compound & symmetry & theory & remark & ΔH$_f$ [eV/atom] & expt. \\
\hline
CaYZn$_4$ & Immm & r²SCAN & - & -0.37 & - \\
SrIrNiB$_2$ & I$\bar{4}$m2 & RPA@r²SCAN & - & -0.36 & - \\
BaZn$_2$Si & R$\bar{3}$m & HSE & - & -0.13 & - \\
Ca2RhAgGa & Imm2 & GGA-PBEsol & - & -0.49 & - \\
SrCaSn & Pnma & GGA-PBEsol & - & -0.72 & - \\
InCu3 & P-6m2 & r²SCAN+SOC & - & 0.24 & - \\
ordered CdS$_{0.5}$Se$_{0.5}$ & P$\bar{4}$m2 & r²SCAN & - & -0.77 & - \\
In$_3$Ga$_2$AlAs$_6$ & C222 & WC & - & -0.27 & - \\
NiFe$_2$ZnN & P4/mmm & SCAN & doubtful: it includes the strain energy of another functional's geometry & -0.16 & - \\
KH2N & P21/m & r²SCAN+D4 & - & -0.44 & formation enthalpy = -28.25 kcal/mol (298 K) \\
KSrSb & F$\bar{4}$3m & SevenNet-l3i5 (machine-learned potential) & - & -0.69 & - \\
CaZn$_4$O$_5$ & I4/mmm & r²SCAN+D3(BJ) & doubtful: it includes the strain energy of another functional's geometry & -1.85 & - \\
Ca$_2$Si$_3$ & Immm & MACE-MPA-0 (machine-learned potential) & - & -0.37 & - \\
V$_8$Au & I4/mmm & HSE & - & -0.07 & - \\
ordered W$_{0.5}$Mo$_{0.5}$Si & P$\bar{6}$m2 & GGA-PBEsol & - & -0.25 & - \\
NaYPoTe & R$\bar{3}$m & r²SCAN & doubtful: it includes the strain energy of another functional's geometry & -1.46 & - \\
YMoO$_4$ & C2/c & HSE & - & -2.76 & - \\
VGeW & I4mm & HSE & - & -0.06 & - \\
BiSbS2O2 & Cmcm & DFT-LDA & - & -0.85 & - \\
K3La3S3TeSe2 & Cm & N12 & - & -1.69 & - \\
Mn$_2$WCo$_3$Pt$_3$Ni$_3$ & P$\bar{1}$ & MACE-MPA-0 (machine-learned potential) & - & -0.17 & - \\
ZrNbAl$_6$ & Cmmm & LAK & - & -0.48 & - \\
YLaSi$_2$ & Amm2 & TM & - & -0.88 & - \\
Sn$_3$Be$_3$Se$_4$Te$_2$ & P3m1 & PET-MAD-S 1.6 (machine-learned potential) & - & -0.40 & - \\
Cu3In2FeS6 & C2 & r²SCAN & not the ground state; doubtful: it includes the strain energy of another functional's geometry & -0.59 & - \\
ordered LiNaSe$_{0.5}$Te$_{0.5}$ & P4mm & LAK & - & -1.01 & - \\
CaInI$_3$ & Cmcm & vdW-DF-cx & - & -1.60 & - \\
ordered Mg$_{0.25}$Zn$_{0.75}$Se & R3m & HSE & - & -1.00 & - \\
La$_5$YSnSiC$_2$ & Immm & HSE & - & -0.49 & - \\
ordered Cd$_{0.2}$Hg$_{0.8}$Te & Imm2 & r²SCAN & - & -0.27 & - \\
ordered HfGe$_{0.25}$Sn$_{0.75}$ & P$\bar{4}$3m & r²SCAN & - & 0.59 & - \\
CuPdAg$_4$ & C2/m & r²SCAN & - & 0.01 & - \\